Within HSE06, C4H3N2O3PZn [P21/c] is found to have a calculated energy band gap of 4.2 eV.

Within r2SCAN, the Y-Mg-Ir-Zn compound Y3Mg2Ir3Zn [Amm2] is found to have a calculated energy band gap of 0.0 eV.

Within HSE06, SrCaCd2Pb2 [P3m1] is found to have a calculated energy band gap of 0.0 eV.

Within HSE06, InRuF6 (indium ruthenium fluoride) [C2/m] is found to have a calculated energy band gap of 2.8 eV.

AcScRuO6 (actinium scandium ruthenium oxide) [P312] was studied in r2SCAN, where its calculated energy band gap equals 0.0 eV.

Within r2SCAN, YFeGe3 (yttrium iron germanide) [Cmmm] is found to have a calculated energy band gap of 0.0 eV.

Within r2SCAN, Sr4CeHfO8 (strontium cerium hafnium oxide) [P2/m] is found to have a calculated energy band gap of 2.7 eV.

Within r2SCAN, the La-Cu-Ga-Al compound La5Cu4GaAl15 [I4mm] is found to have a calculated energy band gap of 0.0 eV.

CoTiS2 (cobalt titanium sulfide) [Pnma] was studied in r2SCAN, where its calculated energy band gap equals 0.0 eV.

Na3Bi2NpS6 (sodium bismuth neptunium sulfide) [C2/m] was studied in HSE06, where its calculated energy band gap equals 2.2 eV.

Within HSE06, Sr2TiMoO6 (strontium titanium molybdenum oxide) [C2/m] is found to have a calculated energy band gap of 0.5 eV.

Within r2SCAN+U, LiBaCeBr6 (lithium barium cerium bromide) [P-31c] is found to have a calculated energy band gap of 2.1 eV.